Computed values

| Formula | Symmetry | System | Functional | Remark | Result |
|---|---|---|---|---|---|
| HfO2 | Pca21 | Mg on Hf's site next to interstitial H, charge 0, spin 1/2, about C1 symmetry, nucleus: O with 2 Hf at 2.00 to 2.09 Å and 1 Mg at 2.13 Å, 2.64 Å from the atom with the most spin | r²SCAN on HSE06 geometries | this charge is never the stable one; the electron may be partly the host's own | ¹⁷O nuclear quadrupole coupling e²Qq/h -0.90 MHz; Voronoi atomic spin population ρ 0.074 electrons |
| θ-Al<sub>2</sub>O<sub>3</sub> | #12 | complex of Ga replacing Al and Si replacing Al, charge 0, spin 1/2, on the Al site with 4 O at a mean 1.77 Å and the Al site with 4 O at a mean 1.77 Å, about C1 symmetry, nucleus: O with 1 Si at 1.68 Å and 2 Al at 1.90 to 1.95 Å, 1.68 Å from the atom with the most spin | PBEsol on HSE06 geometries | this charge is never the stable one; the sign means little, as η is near 1 | ¹⁷O nuclear quadrupole coupling e²Qq/h 3.75 MHz |
| HfZrO<sub>4</sub> | #7 | complex of Al replacing Zr and C replacing O, polar orthorhombic phase, Hf and Zr in alternate (001) planes, charge 0, spin 1/2, on the O site with 1 Hf and 2 Zr at a mean 2.11 Å, about C1 symmetry, nucleus: O with 2 Hf at 2.03 to 2.14 Å and 1 Zr at 2.09 Å, 2.73 Å from the atom with the most spin | r²SCAN on HSE06 geometries | - | ¹⁷O nuclear quadrupole coupling e²Qq/h 1.30 MHz; Voronoi atomic spin population ρ 0.029 electrons |
| zircon-type HfSiO<sub>4</sub> | - | complex of La replacing Hf and Y replacing Hf, charge 0, spin 1, about C1 symmetry, nucleus: O with 1 Si at 1.60 Å, 1 Y at 2.29 Å and 1 La at 2.38 Å, 5.39 Å from the atom with the most spin | r²SCAN on HSE06 geometries | the defect's images may have set the spin's place | ¹⁷O nuclear quadrupole coupling e²Qq/h -4.93 MHz; Voronoi atomic spin population ρ 0.306 electrons |